First-principles data

[r²SCAN] Mg2ZnHgSe4 (Cm), +2% uniaxial strain along [100], other dimensions held: ΔE vs. the undeformed cell = 2.780 meV atom⁻¹, uniaxial stress (tension positive) = 1.739 GPa
[PBEsol] tetragonal Pd4Co3Fe8Mn (#99), using the MnFe8Co3Ni4 cell parameters (remark: doubtful): average nearest-neighbor distance ⟨dNN⟩ = 2.399 Å, ⟨d⟩ from the Pd site to its 12 NNs = 2.538 Å